Calculated properties

We ran r²SCAN-D4//ωB97X-D3(BJ) on the gas-phase dissociative electron attachment e⁻ + SeMe(tBu) → SeMe + tBu⁻ (remark: not checked against measurements) and found that its minimum energy thermochemically required for the reaction at 0 K is 2.44 eV.
When the gas-phase dissociative ionization e⁻ + guan → (CH3)2CHNCNCH(CH3)2 + NMe2⁺ (rearranged) + 2 e⁻ (parent molecule: the neutral radical of the N,N'-diisopropyl-2-dimethylamidoguanidinato ligand) is calculated with PBE0-D3(BJ)//ωB97X-D3(BJ) (remark: not checked against measurements), the minimum energy thermochemically required for the reaction at 0 K is 6.68 eV.
When the gas-phase ion-pair formation e⁻ + InBr3(NCMe) → InBr2(NCMe)⁺ + Br⁻ + e⁻ (NCMe: acetonitrile) is calculated with CCSD(T)//ωB97X-D3(BJ) (remark: not checked against measurements), the minimum energy thermochemically required for the reaction at 0 K is 6.70 eV.
When the gas-phase dissociative electron attachment e⁻ + Co(tBu-dad)2 → Co(tBu-dad)⁻ + tBu-dad (tBu-dad: 1,4-di-tert-butyl-1,4-diazabutadiene) is calculated with ωB97M-V//ωB97X-D3(BJ) (remark: not checked against measurements; spin-contaminated; a ground state's spin is unsure), the minimum energy thermochemically required for the reaction at 0 K is 2.61 eV.
When the gas-phase dissociative electron attachment e⁻ + Cu(nacnac)(CNMe) → Cu(CNMe)⁻ (as loosely held pieces) + nacnac (CNMe: methyl isocyanide, nacnac: N,N'-dimethyl-2,4-pentanediiminato) is calculated with ωB97M-V//ωB97X-D3(BJ) (remark: not checked against measurements), the minimum energy thermochemically required for the reaction at 0 K is 3.32 eV.
When the gas-phase dissociative ionization e⁻ + Bi(NMe2) → Bi + NMe2⁺ (rearranged) + 2 e⁻ is calculated with r²SCAN-D4//ωB97X-D3(BJ) (remark: not checked against measurements; a ground state's spin is unsure), the minimum energy thermochemically required for the reaction at 0 K is 7.43 eV.
When the gas-phase dissociative electron attachment e⁻ + ScCl2(OSiMe3) → ScCl(OSiMe3) + Cl⁻ is calculated with PBE0-D3(BJ)//ωB97X-D3(BJ) (remark: not checked against measurements), the minimum energy thermochemically required for the reaction at 0 K is 1.69 eV.
When the gas-phase dissociative ionization e⁻ + LaPhCl2 → LaPhCl + Cl⁺ + 2 e⁻ is calculated with ωB97M-V//ωB97X-D3(BJ) (remark: not checked against measurements), the minimum energy thermochemically required for the reaction at 0 K is 18.41 eV.
When the gas-phase dissociative electron attachment e⁻ + ScCp2H → ScCpH + Cp⁻ is calculated with r²SCAN-D4//ωB97X-D3(BJ) (remark: not checked against measurements), the minimum energy thermochemically required for the reaction at 0 K is 2.69 eV.
When the gas-phase dissociative electron attachment e⁻ + NbF5(NHMe2) → NbF4(NHMe2) + F⁻ is calculated with PBE0-D3(BJ)//ωB97X-D3(BJ) (remark: not checked against measurements), the minimum energy thermochemically required for the reaction at 0 K is 2.08 eV.
When the gas-phase dissociative electron attachment e⁻ + Pt(MeCp)Me2(NH2) → Pt(MeCp)Me2⁻ + NH2 is calculated with B2GP-PLYP-D3(BJ)//ωB97X-D3(BJ) (remark: not checked against measurements), the minimum energy thermochemically required for the reaction at 0 K is 0.56 eV.
We ran ωB97M-V//ωB97X-D3(BJ) on the gas-phase dissociative ionization e⁻ + CoCp(py) → CoCp⁺ + pyridine + 2 e⁻ (py: pyridine) (remark: not checked against measurements) and found that its minimum energy thermochemically required for the reaction at 0 K is 8.11 eV.